First-principles data

At the DD-PBE0 on HSE06 geometries level, the Fe interstitial (Fe<sub>i</sub>) in 4H-SiC (4H polytype, charge 0, spin 1, about C3v symmetry, nucleus: Si with 4 C at 1.87 to 1.94 Å and 1 Fe at 2.33 Å, 2.33 Å from the atom with the most spin, mean of 3 alike) (remark: the isotropic part lacks core polarization) shows a ²⁹Si Fermi contact term of -0.22 MHz and a ²⁹Si dipolar hyperfine coupling T (A∥ = a<sub>iso</sub> + 2T) of -1.52 MHz.
According to PBEsol on HSE06 geometries, Pt on Si's site next to interstitial C in diamond cubic Si (Fd-3m) (charge -1, spin 1/2, about Cs symmetry, nucleus: Si with 4 Si at 2.34 to 2.36 Å, 3.24 Å from the atom with the most spin, mean of 2 alike) (remark: another electronic state than HSE06's; the isotropic part lacks core polarization) has a ²⁹Si Fermi contact term of -0.33 MHz and a ²⁹Si dipolar hyperfine coupling T (A∥ = a<sub>iso</sub> + 2T) of -0.41 MHz.